1. (110) Zr₂NbAu surface in No. 123, 7.3 Å film: SCAN+rVV10 work function 4.18 eV
2. Y₃C₂, slab cut parallel to the (11-20) plane, about 7 Å thick, with Sc for the outermost Y: rVV10 work function 3.11 eV
3. FeNi5 in P4/mmm, (101) surface, 11.9 Å film: DFT (PBEsol) work function 4.75 eV
4. BaAgSb, slab cut parallel to the (100) plane, about 7 Å thick (on the ordered crystal's own axes), with Au for the outermost Ag: HSE06 hybrid DFT work function 3.34 eV
5. (110) Ru₄PdSi₅ surface in No. 123, 8.3 Å film: DFT-LDA work function 5.15 eV
6. (0001) NbNi₃ surface in No. 194, 8.5 Å film: MS-PBEl work function 4.75 eV
7. (100) Ag₄Al surface in No. 87, 9.5 Å film: r²SCAN+D4 work function 3.99 eV
8. ordered Hf₀.₅Ti₀.₅C, slab cut parallel to the (100) plane, about 10 Å thick ({110} on the underlying cubic axes), with Mo for the outermost Ti: DFT (PBEsol) work function 4.10 eV
9. (100) CaNiSb₂ surface in No. 129, 6.5 Å film: r²SCAN+rVV10 work function 3.83 eV
10. NiPSe₃ in No. 148, nanosheet, 2 layers: optB88-vdW (remark: not the ground state) work function 4.98 eV
11. (001) rock-salt AgF surface, 7.3 Å film: rev-vdW-DF2 work function 5.61 eV
12. (010) TaPt₂Si₃ surface in No. 26, 9.3 Å film: HSE06 hybrid DFT work function 4.15 eV
13. HfTi₂Se₆ in No. 162, nanosheet, 1 layer: GAM work function 5.12 eV
14. (110) Mg₂RhAu surface in No. 225, 6.7 Å film: r²SCAN+SOC work function 4.26 eV
15. (001) ScFe₄Si₂ surface in No. 136, 5.6 Å film: r2SCAN meta-GGA (remark: doubtful) work function 4.50 eV
16. (100) In₄SbTe₃ surface in No. 139, 6.1 Å film: DFT (PBEsol) work function 4.49 eV
17. (10-10) TaAs surface in No. 194, 11.6 Å film: SOGGA work function 4.42 eV
18. HfZr₂Rh₃, slab cut parallel to the (001) plane, about 15 Å thick (on the ordered crystal's own axes), with Co for the outermost Rh: OFR2 work function 3.73 eV
19. (100) Sc₃Mo₄ surface in No. 139, 7.9 Å film: r2SCAN meta-GGA work function 3.46 eV
20. Pt₂Zn₄AlSi, slab cut parallel to the (11-20) plane, about 10 Å thick (on the ordered crystal's own axes): SOGGA work function 4.73 eV
21. (100) Ca₂Pd₃ surface in No. 127, 10.5 Å film: HISS work function 2.95 eV
22. Sr3In4Ge2 in C2/m, (110) surface, 12.9 Å film: DFT (PBEsol) work function 3.55 eV
23. V2WMo2 in R-3m, (0001) surface, 4.4 Å film: r²SCAN+SOC work function 3.60 eV
24. LaSc2Ni in P4/mmm, (110) surface, 11.4 Å film: HSE06 hybrid DFT work function 3.18 eV
25. (101) Zr₄NiBi₂ surface in No. 140, 6.9 Å film: DFT (PBEsol) work function 3.59 eV
26. LiCeCu₂P₂, slab cut parallel to the (11-20) plane, about 8 Å thick, with Lu for the outermost Ce: DFT (PBEsol) work function 3.75 eV
27. (10-10) TiNi₂ surface in No. 194, 12.2 Å film: DFT-LDA work function 4.16 eV
28. (110) ordered Ta₀.₈Nb₀.₂Mo surface in No. 123, 9.0 Å film: r2SCAN meta-GGA work function 4.62 eV
29. (11-20) TiCu₂Al₄ surface in No. 160, 4.2 Å film: r2SCAN meta-GGA work function 4.18 eV
30. (110) CaMg₄La₅ surface in No. 123, 8.3 Å film: HSE06 hybrid DFT work function 3.12 eV
31. (11-20) TaNb₃C₂N₂ surface in No. 187, 4.5 Å film: r²SCAN+SOC work function 4.04 eV
32. (101) CaCo₂Sn₂ surface in No. 139, 7.8 Å film: DFT (PBEsol) work function 4.01 eV